Calculated properties

## clean Co(0001) surface, surface Co atom (bonded to 9 Co, and to N of the adsorbate; 0.2 Å above the adsorbate-free surface's top heavy atom) beside intact adsorbed BuNH2, surface concentration Γ = 1.19 nm⁻²
r2SCAN ΔSCF on r2SCAN+rVV10 geometries results
remark: its lab check passed, but had no case like this; its calibration, in a metal, may not carry over; about the mean of a spin-split line
EB(Co 2p3/2) (EF = 0, calibrated to one experimental line): 778.33 eV

## α-cristobalite SiO2(101) with 4.9 Q³ silanols/nm², Co atom (in CoHS; bonded to S, and to 2 O of the surface) of the adsorbed product of the step O-Co(C5H5)* + H2S → O-Co(SH)* + CpH (earlier: CoCp2 binds at O-H and loses Cp as CpH), surface concentration Γ = 0.61 nm⁻²
HSE06 ΔSCF on r2SCAN+rVV10 geometries results
remark: its lab check passed, but had no case like this; its calibration, in a metal, may not carry over; the product may have lower forms; less sure, as electrons probably drifted into a level that the hole pulls down; about the mean of a spin-split line; functionals disagree widely; less sure for a transition metal in a compound
Co 2p3/2 binding energy (referenced to the vacuum level of the adsorbate-free surface, calibrated to one measured line): 787.96 eV

## clean Pt(111) surface, Co atom (in C12H9Co2O6; bonded to 4 C; one of 2 alike) of reacted dicobalt hexacarbonyl tert-butylacetylene (split into C12H9Co2O6 (on Pt) and H (on Pt)), surface concentration Γ = 0.94 nm⁻²
PBEsol ΔSCF on r2SCAN+rVV10 geometries results
remark: its lab check passed, but had no case like this; its calibration, in a metal, may not carry over; other products may be lower; less sure for a transition metal in a compound
EB(Co 2p3/2) (EF = 0, calibrated to one experimental line): 779.15 eV

## adsorbate-free CoSi2(111) cut to expose an intact Si-Co-Si sandwich layer, surface Co atom (bonded to 7 Si, and to Ru of the adsorbate; 0.7 Å below the adsorbate-free surface's top heavy atom) beside intact adsorbed RuO4, surface concentration Γ = 0.91 nm⁻²
RPBE ΔSCF on r2SCAN+rVV10 geometries results
remark: its lab check passed, but had no case like this; partly dissociated, with a bond stretched by over 18%; may be in another magnetic state; its calibration, in a metal, may not carry over; at best metastable, as a reacted form is lower; a bond of the surface opens
EB(Co 2p3/2) (EF = 0, calibrated to one experimental line): 778.38 eV

## bare cubic TaN(100), distorted, Co atom (bonded to 4 C, and to N and 2 Ta of the surface) of intact adsorbed CoCp2, coverage 0.65 per nm²
PBEsol ΔSCF on r2SCAN+rVV10 geometries results
remark: its lab check passed, but had no case like this; the thin slab distorts; the surface is metastable, as it has a lower form; partly dissociated, with a bond stretched by over 18%; the slab is probably too thin, so it may be 0.4 eV off; its calibration, in a metal, may not carry over; less sure for a transition metal in a compound
EB(Co 2p3/2) (EF = 0, calibrated to one experimental line): 778.05 eV

## bare m-ZrO2(-111) surface, Co atom (in C12H10Co2O6; bonded to 6 C and Co) of reacted dicobalt hexacarbonyl tert-butylacetylene (rearranged), surface concentration Γ = 0.75 nm⁻²
HSE06 ΔSCF on r2SCAN+rVV10 geometries results
remark: its lab check passed, but had no case like this; its calibration, in a metal, may not carry over; other products may be lower; less sure for a transition metal in a compound
Co 2p3/2 binding energy (referenced to the vacuum level of the adsorbate-free surface, calibrated to one measured line): 786.30 eV